Simulation summary

Q: What does rev-vdW-DF2 give for monoclinic CoTeCl (C2/m) (remark: doubtful)?
A: The me* is 0.64 m_0.

Q: What does HLE17 give for trigonal Fr3HCl2 (P-3m1)?
A: The me* is 0.54 m_0.